Calculated properties

[RPBE] near-interface As dangling bond back-bonded to one Al, one Ga and one In in Al2O3/As-terminated In0.5Ga0.5As(001), 1.0 Å into the In0.5Ga0.5As from interface 2, the lower As-terminated (001) face of In0.5Ga0.5As against Al2O3, total charge 0, reaction: As-H → bare As + H on a nearby anion (remark: one path at one site in one model; may include a change elsewhere in the stack; not checked against measurements): reaction energy, ΔE = 0.48 eV
[DFT (r2SCAN)] missing O atom near the interface of a SiO2 film on Si(001), 5.9 Å into the amorphous SiO2 from interface 1, total charge 0, reaction: Si-Si + a free H atom → Si• + H-Si, or a bridge of H (remark: one path at one site in one model; not checked against measurements): reaction energy, ΔE = -0.86 eV